57.8HfO2–26.6SiO2–9.2Lu2O3–6.4Al2O3 glass (mol%) | r²SCAN+rVV10 (remark: a learned potential made the glass) | electronic dielectric constant: 3.49 | static dielectric constant: 12.8
amorphous Al68Mg22Si10 oxide | r²SCAN+rVV10 (remark: a learned potential made the glass) | electronic dielectric constant: 2.75 | static dielectric constant: 8.20
(In2O3)0.22(ZnO)0.439(SnO2)0.341 glass | r²SCAN+rVV10 (remark: a learned potential made the glass) | electronic dielectric constant: 4.40 | static dielectric constant: 15.0
(In2O3)0.299(GeO2)0.286(SnO2)0.247(ZnO)0.169 glass | r²SCAN+rVV10 (remark: a learned potential made the glass) | electronic dielectric constant: 4.17 | static dielectric constant: 14.9
(SnO2)0.65(GeO2)0.22(ZnO)0.13 glass | r²SCAN+rVV10 (remark: a learned potential made the glass) | electronic dielectric constant: 3.97 | static dielectric constant: 13.1
As7Se93 glass | r²SCAN+rVV10 (remark: a learned potential made the glass) | electronic dielectric constant: 7.42 | static dielectric constant: 9.31
(Nb2O5)0.242(SiO2)0.46(GeO2)0.298 glass | r²SCAN+rVV10 (remark: a learned potential made the glass; the cells have voids) | electronic dielectric constant: 2.96 | static dielectric constant: 8.31
Al0.91Zr0.09O0.756N0.526 glass | r²SCAN+rVV10 (remark: a learned potential made the glass) | electronic dielectric constant: 3.69 | static dielectric constant: 10.4
amorphous Sn70In20Zn10 oxide | r²SCAN+rVV10 (remark: a learned potential made the glass) | electronic dielectric constant: 4.35 | static dielectric constant: 16.9
(SnO2)0.684(Ga2O3)0.184(In2O3)0.132 glass | r²SCAN+rVV10 (remark: a learned potential made the glass) | electronic dielectric constant: 4.18 | static dielectric constant: 13.7
(Ga2O3)0.45(In2O3)0.217(ZnO)0.333 glass | r²SCAN+rVV10 (remark: a learned potential made the glass) | electronic dielectric constant: 3.90 | static dielectric constant: 12.9
Sn10Ge26Se64 glass | r²SCAN+rVV10 (remark: a learned potential made the glass) | electronic dielectric constant: 7.43 | static dielectric constant: 12.1
amorphous Al54La31Si15 oxide | r²SCAN+rVV10 (remark: a learned potential made the glass) | electronic dielectric constant: 3.14 | static dielectric constant: 12.9
(Y2O3)0.471(HfO2)0.529 glass | r²SCAN+rVV10 (remark: a learned potential made the glass) | electronic dielectric constant: 4.06 | static dielectric constant: 21.0
Zr0.54Hf0.38Ba0.08O0.768N0.768 glass | r²SCAN+rVV10 (remark: a learned potential made the glass) | electronic dielectric constant: 6.09 | static dielectric constant: 26.8
(SiO2)0.864(P2O5)0.136 glass | r²SCAN+rVV10 (remark: a learned potential made the glass) | electronic dielectric constant: 2.22 | static dielectric constant: 4.36
(HfO2)0.6(ZrO2)0.28(SiO2)0.12 glass | r²SCAN+rVV10 (remark: a learned potential made the glass) | electronic dielectric constant: 4.29 | static dielectric constant: 18.9
(La2O3)0.505(Al2O3)0.297(ZrO2)0.198 glass | r²SCAN+rVV10 (remark: a learned potential made the glass) | electronic dielectric constant: 3.82 | static dielectric constant: 20.6
Si42.1N50.2H7.7 glass (at.%, 2.9 g/cm3) | r²SCAN+rVV10 (remark: a learned potential made the glass) | electronic dielectric constant: 4.63 | static dielectric constant: 9.23
(B2O3)0.522(Li2O)0.217(SiO2)0.261 glass | r²SCAN+rVV10 (remark: a learned potential made the glass) | electronic dielectric constant: 2.31 | static dielectric constant: 4.82
(Al2O3)0.527(ZrO2)0.244(TiO2)0.153(HfO2)0.076 glass | r²SCAN+rVV10 (remark: a learned potential made the glass) | electronic dielectric constant: 3.53 | static dielectric constant: 13.2
(La2O3)0.454(SiO2)0.462(Al2O3)0.085 glass | r²SCAN+rVV10 (remark: a learned potential made the glass) | electronic dielectric constant: 3.49 | static dielectric constant: 16.2
(ZrO2)0.63(HfO2)0.37 glass | r²SCAN+rVV10 (remark: a learned potential made the glass) | electronic dielectric constant: 4.64 | static dielectric constant: 22.8
(SnO2)0.69(ZnO)0.31 glass | r²SCAN+rVV10 (remark: a learned potential made the glass) | electronic dielectric constant: 4.24 | static dielectric constant: 14.0
(TiO2)0.78(ZrO2)0.22 glass | r²SCAN+rVV10 (remark: a learned potential made the glass) | electronic dielectric constant: 5.44 | static dielectric constant: 31.6
(TiO2)0.722(Bi2O3)0.111(PbO)0.167 glass | r²SCAN+rVV10 (remark: a learned potential made the glass) | electronic dielectric constant: 5.39 | static dielectric constant: 31.3
amorphous La56Sr19Zr17Ti8 oxide | r²SCAN+rVV10 (remark: a learned potential made the glass) | electronic dielectric constant: 4.18 | static dielectric constant: 24.8
(SiO2)0.837(B2O3)0.163 glass | r²SCAN+rVV10 (remark: a learned potential made the glass; the cells have voids) | electronic dielectric constant: 2.13 | static dielectric constant: 3.65
(Al2O3)0.724(ZrO2)0.276 glass | r²SCAN+rVV10 (remark: a learned potential made the glass) | electronic dielectric constant: 3.17 | static dielectric constant: 10.5
amorphous La46Hf31Al23 oxide | r²SCAN+rVV10 (remark: a learned potential made the glass) | electronic dielectric constant: 3.91 | static dielectric constant: 19.4
(ZrO2)0.758(Al2O3)0.242 glass | r²SCAN+rVV10 (remark: a learned potential made the glass) | electronic dielectric constant: 4.12 | static dielectric constant: 18.8
(In2O3)0.351(SnO2)0.378(ZnO)0.27 glass | r²SCAN+rVV10 (remark: a learned potential made the glass) | electronic dielectric constant: 4.38 | static dielectric constant: 15.6